{"formula": "Ta3V2C5", "sg": "I4/mmm", "case": "(110) surface, 8.7 Å film", "xc": "HSE06", "computed band gap [eV]": 0.00}
{"formula": "(010)-oriented CdLiRbS₂ surface", "sg": "C2/m", "case": "thickness t = 4.2 Å", "xc": "PBEsol", "surface energy [J/m2]": 0.39}